Simulation summary

Y₅Pb₂O₁₂ in C2/m, monoclinic
functional: r²SCAN
density ρ: 6.452 g/cc
average nearest-neighbor distance: 2.208 Å
a: 12.58 Å
lattice constant b: 6.115 Å
unit-cell parameter c: 7.386 Å
conventional-cell β: 107.8 °